1. FeMn2Ge3 (space group Cmmm, orthorhombic): HSE12 total magnetic moment per atom 1.52 μB per atom